Simulation summary

With r2SCAN, we obtain for CaTi2O4 (space group Cmcm) a shear modulus of 98 GPa and a Young's modulus of 253 GPa.

With r²SCAN+rVV10, we obtain for CsAlGe3O8 (space group P-1) a shear modulus of 46 GPa and a Young's modulus of 118 GPa.

With PBE, we obtain for Ti7Rh2B10 (space group Cmmm) a shear modulus of 163.9 GPa and a Young's modulus of 398 GPa.

With r²SCAN+rVV10, we obtain for MnGaSb2O6 (space group P1) a shear modulus of 26 GPa and a Young's modulus of 65 GPa.

Calculations on Pb(SCN)Cl (space group Pnma) with r²SCAN+rVV10 yield a shear modulus of 16 GPa and a Young's modulus of 42 GPa.

With r2SCAN, we obtain for BaInPbH (space group P3m1) a shear modulus of 25 GPa and a Young's modulus of 59 GPa.

Calculations on MnBO3 (space group R-3) with r²SCAN+U yield a shear modulus of 82 GPa and a Young's modulus of 210 GPa.

Calculations on Li3Zn2PN4 (space group I-42m) with r2SCAN yield a shear modulus of 74 GPa and a Young's modulus of 185 GPa.

Calculations on Li5NI2 (space group Immm) with r²SCAN+rVV10 yield a shear modulus of 15 GPa and a Young's modulus of 38 GPa.

Calculations on ScVRu2 (space group Fm-3m) with r2SCAN yield a shear modulus of 95 GPa and a Young's modulus of 247 GPa.

Calculations on Li2CdPb (space group F-43m) with r2SCAN yield a shear modulus of 17 GPa and a Young's modulus of 44 GPa.

With r2SCAN, we obtain for VW4C5 (space group R-3m) a shear modulus of 244 GPa and a Young's modulus of 601 GPa.